Nb at Hf's lattice site in an m-HfO2(010) stack between TiN(001) electrodes, excess O 7.5 nm⁻², at interface 1, 3.0 Å from the electrode's outer plane, bonded to 7 O, 9.4×10¹³ per cm² by GGA-PBEsol (remark: one site in one model; only its sign was checked against measurements) => electron Schottky barrier shift (positive if the effective work function rises) -0.10 eV
interstitial hydrogen in an a-ZrO2 stack contacted on both sides by TiN(001) electrodes, with an O excess of 5.2 nm⁻², interface 1, 2.7 Å on the electrode side, density per area 8.6×10¹³ cm⁻² by GGA-PBEsol (remark: one site in one model; only its sign was checked against measurements) => electron Schottky barrier shift (positive if the effective work function rises) -0.04 eV
Y_Hf defect in an a-HfO2/a-SiO2 stack between TiN(001) electrodes with 1.7 surplus O/nm², z = 2.6 Å from the electrode's outer plane, interface 1 (with amorphous HfO2), 1 N + 6 O coordination, 8.6×10¹³ cm⁻² by GGA-PBEsol (remark: one site in one model; includes a wider rearrangement of the stack; only its sign was checked against measurements) => electron Schottky barrier shift (positive if the effective work function rises) -0.07 eV